| Crystal | Symmetry | Case | Theory | Remark | Result |
|---|---|---|---|---|---|
| neutral Te atom interacting with a neutral Hg atom in vacuum | - | lowest electronic state found, positive when Hg carries the partial positive charge | scalar-relativistic r2SCAN | - | dipole moment (2.6 Å apart) 0.68 D |
| 4H-silicon carbide | P63mc | defect pair of C on the Si site and P incorporated on the Si sublattice, 4H polytype, charge +1, on the Si site with 4 C at 1.88 to 1.89 Å, atom: P with 4 C at 1.81 to 1.87 Å, part of the defect | r2SCAN meta-GGA | - | Bader charge of P (ground state) 2.15 e |
| a-TiO2 slab with 4.1 surface OH per nm² | - | reaction O-H* + Ru(tmm)(CO)3 → O-Ru(CO)3(tmm·H)* (Ru(tmm)(CO)3 = tricarbonyl(trimethylenemethane)ruthenium) at a full inhibitor layer of butanethiol (bound by BuSH + OH* → C4H9S* + H2O; 2.7 per nm²), in-plane cell area 1.46 nm² | rev-vdW-DF2//r2SCAN+rVV10 | not checked against measurements; a surface atom is drawn up, over an unknown barrier; one patch of a glass that a learned potential made | reaction energy (from the separated reactants to the adsorbed products) -0.27 eV |
| reaction SiCl2* → SiCl* + Cl* on Ni/Si-terminated NiSi(111) precovered with 3.5 Cl per nm² | - | slab cell with a surface area of 1.16 nm² | optB88-vdW//rev-vdW-DF2 | the same calculation in rev-vdW-DF2 missed its lab check on clean surfaces' barriers; the saddle has no imaginary mode on a rigid slab; the surface itself rearranges; the layer rearranges into a higher form than its reference, and a lower one may exist | activation barrier from the adsorbed reactant 0.43 eV; reverse activation barrier from the separately adsorbed products 1.00 eV; energy of the transition state less that on the clean surface, both relative to the gas 0.59 eV |
| clean tungsten (110) surface | - | reaction PhPO3H2 → C6H6O3P* + H* (by O-H scission; PhPO3H2 = phenylphosphonic acid), in-plane cell area 1.13 nm² | r2SCAN+rVV10 | not checked against measurements | reaction energy (from the separated reactants to the adsorbed products, with the surface annealed) -6.34 eV |
| hexagonal AlTi2N | P63/mmc | one H atom captured by the Al monovacancy | RPBE on rescaled r2SCAN geometries | not checked against measurements | log10 of the vacancies per host atom needed to trap half of the H (100 °C) -15.8; log10 of the vacancies per host atom needed to trap half of the H (400 °C) -8.8; log10 of the vacancies per host atom needed to trap half of the H (800 °C) -5.6 |
| orthorhombic hafnium oxide | Pca21 | vacant Hf site, charge -3, spin 1/2, about C1 symmetry, nucleus: Hf with 7 O at 2.03 to 2.26 Å, 3.2 Å from the atom with the most spin | r2SCAN on HSE06 geometries | this charge is never the stable one; the electron may be partly the host's own; the isotropic part lacks core polarization | isotropic ¹⁷⁷Hf hyperfine coupling a -3.32 MHz; axial ¹⁷⁷Hf hyperfine coupling b (A∥ = a + 2b) -0.16 MHz |
| wet-etch step in which aqueous OH⁻ breaks the In-As bond of the InAs cluster model In(OH)2(H2O)-AsH2 | - | extra explicit H2O: 3, etchant: 1 mol/L, reaction type: hydrolysis | B3LYP-D4/C-PCM | this method missed its lab check; the metal has fewer neighbors than in many solids, so may react far more easily than its film; the metal may hold too few waters; ωB97M-V's barriers on metals are below measured ones | Gibbs energy rise at 25 °C (between the two points that set ωB97M-V's barrier) 129.0 kJ/mol |
| gas-phase reaction Sr(OEt)2 → Sr(OH)(OEt) + C2H4 | - | - | PBE0-D3(BJ) | not checked against measurements | reaction enthalpy at 298 K 70.6 kJ/mol; reaction entropy at 298 K and 1 bar 149 J/(mol K) |
| the gas-phase reaction W(NtBu)2(OEt)2 → W(NtBu)2(OEt) + OEt | - | - | a collision-limit estimate on ωB97M(2)//PBE0-D3(BJ) | not checked against measurements | log10 of an upper bound on the high-pressure rate constant in s⁻¹ (200 °C) -25.7; log10 of an upper bound on the high-pressure rate constant in s⁻¹ (300 °C) -17.4; log10 of an upper bound on the high-pressure rate constant in s⁻¹ (400 °C) -11.5 |
| an isolated pair of neutral He and Cs atoms | - | lowest electronic state found, classical scattering by the repulsive part of the potential, He striking Cs at rest, by laboratory energy | scalar-relativistic r2SCAN | not checked against measurements | nuclear stopping cross section (at 103 eV) 12.1 eV Å²; nuclear stopping cross section (at 309 eV) 17.7 eV Å²; nuclear stopping cross section (at 1030 eV) 22.9 eV Å²; nuclear stopping cross section (at 3090 eV) 25.6 eV Å² |
| unimolecular decomposition of WF2(OH)(g) to WF(OH)(g) and F(g) | - | - | PBE0-D3(BJ)//ωB97X-D3(BJ) | not checked against measurements; a ground state's spin is unsure | bond dissociation energy at 0 K 5.48 eV |
| Ruddlesden-Popper Sr2TiO4 | - | (001) film at +0.5% biaxial strain, space group I4/mmm | DFT (PBEsol) | not checked against measurements | strain energy relative to the stress-free cell 3.9 meV per formula unit; mean in-plane stress (positive if tensile) 1.3 GPa |
| brookite GeO2 | - | stress-free, space group Pbca | HSE06 on r2SCAN+rVV10 geometries | not checked against measurements; the brookite cell's phonons weren't tested | calculated band gap 4.17 eV |
| corundum (alumina) | - | interstitial Ru atom, overall spin moment 0 μB when the defect charge is +2, 1 μB when it is +1 | HSE06 hybrid DFT | such values missed their lab check | relaxation energy (charge +2, from the geometry of charge +1) 1.73 eV; Huang Rhys factor (charge +2, from the geometry of charge +1) 23; effective phonon energy (charge +2, along the +2/+1 configuration coordinate) 69 meV; relaxation energy (charge +1, from the geometry of charge +2) 1.75 eV; Huang Rhys factor (charge +1, from the geometry of charge +2) 25; effective phonon energy (charge +1, along the +2/+1 configuration coordinate) 65 meV |
| gas-phase dissociative ionization e⁻ + Ru(allyl)I(CO) → Ru(allyl)I⁺ + CO + 2 e⁻ | - | - | PBE0-D3(BJ)//ωB97X-D3(BJ) | not checked against measurements; a ground state's spin is unsure | thermochemical threshold energy at 0 K 9.93 eV |
| low-density non-crystalline InGaZnO4 (mass density 4.75 g/cm³) | - | In atom (bonded to 6 O; to 5 O without the defect; 2.83 Å from the defect) at interstitial H (charge -1; as a hydroxyl; nearest metals In at 2.7 Å, In at 2.8 Å, In at 2.8 Å, Ga at 2.8 Å and Ga at 2.9 Å) | r2SCAN meta-GGA | such values missed their lab check, which had only other elements; a learned potential made the glass; it may ionize in a larger cell; metals trap two of the electrons, and in HSE06 such forms are almost never as stable as charge +1; includes a lasting rearrangement of the glass | quadrupole coupling C_Q of ¹¹⁵In 273 MHz; field-gradient asymmetry η 0.25 |
| [NbO(C2H4NO2)(OH)2(H2O)] in water | - | distorted octahedral, singlet, ligand bound by 1 amine N and 1 carboxyl O; ligand, in any protonation state: glycinate | B3LYP-D4/C-PCM with no outer waters | - | O-H bond length of the most positive H 0.971 Å; zero-point energy 322.1 kJ/mol; coordination number of Nb 6 |
| gas-phase reaction GeH3(NH2) → GeH3 + NH2 | - | - | a collision-limit estimate on CCSD(T)//PBE0-D3(BJ) | not checked against measurements | log10 of an upper bound on the high-pressure rate constant in s⁻¹ (200 °C) -20.7; log10 of an upper bound on the high-pressure rate constant in s⁻¹ (300 °C) -14.0; log10 of an upper bound on the high-pressure rate constant in s⁻¹ (400 °C) -9.4 |
| cubic boron nitride | F-43m | defect pair of C incorporated on the N sublattice and a vacant N site, most stable configuration of each charge state | DD-r2SCAN | not checked against measurements | relaxation volume (charge 0) 0.9 Å³; slope of the formation energy with tensile biaxial strain in the (001) plane (charge 0, minimum over orientations) -45 meV/%; slope of the formation energy with tensile biaxial strain in the (001) plane (charge 0, maximum over orientations) -15 meV/%; slope of the formation energy with tensile strain under uniaxial stress along [110] (charge 0, minimum over orientations) -37 meV/%; slope of the formation energy with tensile strain under uniaxial stress along [110] (charge 0, maximum over orientations) -8 meV/% |
| a-Ta2O5 slab with 4.7 surface OH per nm² | - | reaction O-H* + MoF6 → O-MoF5* + HF, in-plane cell area 1.27 nm² | optB88-vdW//r2SCAN+rVV10 | r2SCAN+rVV10 missed its lab check on barriers; a lower path may exist; a proton moves first, over the path's highest saddle; one patch of a glass that a learned potential made; other bonds change too; the slab has a lower form | transition-state energy (relative to the separated reactants, after a proton's move) -1.42 eV |
| CCHC(C)O* → CCHCC* + O* on Ru(10-11) | - | - | rev-vdW-DF2 | - | C-O distance in the transition state (breaking bond) 2.01 Å; magnitude of the transition state's imaginary frequency (rigid slab) 431 cm-1; net Bader charge on the adsorbate in the transition state -1.75 e; zero-point correction to the forward barrier -0.07 eV |
| decomposition of I2* to 2 I* on Si-terminated CoSi2(111) | - | - | harmonic transition-state theory on RPBE//rev-vdW-DF2 | the path may rise further; only an estimate, as no saddle converged | log10 of the forward rate constant in s⁻¹ (200 °C) 12.2; log10 of the forward rate constant in s⁻¹ (300 °C) 12.2; log10 of the forward rate constant in s⁻¹ (400 °C) 12.2; log10 of the backward rate constant in s⁻¹ (300 °C, per site at unit coverages) 0.0; log10 of the reaction probability per collision from the gas (300 °C) 0.0 |
| gaseous GaMePh | - | name: methyl(phenyl)gallium | ωB97M-V//ωB97X-D3(BJ) | - | change in the cation's energy on relaxing from the neutral's geometry -1.19 eV; change in the anion's energy on relaxing from the neutral's geometry -0.43 eV |
| diamond cubic Si | Fd-3m | interstitial Ru, charge -1, spin 1/2, about D2d symmetry, nucleus: Si with 4 Si at 2.35 to 2.36 Å, 4.51 Å from the atom with the most spin, mean of 8 alike | DD-PBE0 on HSE06 geometries | - | net spin on the atom (in its Voronoi cell) 0.011 electrons |
| oxygen at the Σ3 (111)[1-10] symmetric tilt grain boundary in fcc copper | - | minimum-energy interstitial configuration, one solute per 0.66 nm² | r2SCAN meta-GGA | this method missed its lab check | segregation energy from an interstitial site in bulk Cu (negative if bound) -0.09 eV |
| (101) face of alpha-cristobalite SiO2 carrying 4.9 hydroxyls per square nanometre as single silanols | - | N atom (in C16H41N4Nb; bonded to C and Nb) of reacted Nb(NtBu)(NEt2)3 (turned into C16H41N4Nb (with H2 from the slab, on O)), adsorption density 0.61 nm⁻² | r2SCAN ΔSCF on r2SCAN+rVV10 geometries | not checked against measurements; other products may be lower | core-level N 1s binding-energy shift (relative to N bonded to C and Nb in gaseous Nb(NtBu)(NEt2)3) 1.45 eV; initial-state part of the N 1s shift (relative to N bonded to C and Nb in gaseous Nb(NtBu)(NEt2)3) 1.91 eV; final-state (screening) part of the N 1s shift (relative to N bonded to C and Nb in gaseous Nb(NtBu)(NEt2)3) -0.46 eV |
| wurtzite gallium nitride | P63mc | Mn incorporated on the Ga sublattice, overall spin moment 2 μB when the defect charge is +2, 3 μB when it is +1 | r2SCAN + one-dimensional multiphonon theory with HSE06 coupling | from an extrapolated curve; other routes probably dominate; such values missed their lab check badly, and real capture can be far faster | direct multiphonon capture cross-section at 300 K (electron capture at charge +2) 4e-22 cm² |
| gas-phase reaction Si(CH3)3(NHSi(CH3)3) + SiCl(OSiH3)3 → SiCl(CH3)3 + Si(CH3)3(NHSi(OSiH3)3) | - | second reactant: a molecular model of a chloride; surface modeled: silica | ωB97M-V//ωB97X-D3(BJ) | not checked against measurements; part of the path wasn't followed, so the barrier may be higher | activation enthalpy at 298 K (from separated reactants, singlet path) 70.2 kJ/mol |
| gaseous CH2FCF2 | - | name: 1,1,2-trifluoroethyl radical | r2SCAN-D4//ωB97X-D3(BJ) | - | adiabatic ionization energy 8.35 eV |
| gas-phase dissociative electron attachment e⁻ + SiH2(OiPr) → SiH2 + OiPr⁻ | - | - | B2GP-PLYP-D3(BJ)//ωB97X-D3(BJ) | not checked against measurements | thermochemical threshold energy at 0 K 2.11 eV |
| the gas-phase dissociative ionization e⁻ + Zn(allyl)Me → Zn(allyl)⁺ + CH3 + 2 e⁻ | - | - | r2SCAN-D4//ωB97X-D3(BJ) | not checked against measurements | thermochemical threshold energy at 0 K 9.83 eV |